{"compound": "tetragonal Sc2FeAuC", "space_group": "P4/mmm, #123", "method": "r2SCAN meta-GGA", "Sc 3d PDOS at EF (states/eV/Sc atom)": 0.34, "Fe 3d PDOS at EF (states/eV/Fe atom)": 0.26, "Au 5d PDOS at EF (states/eV/Au atom)": 0.063, "C 2p PDOS at EF (states/eV/C atom)": 0.044}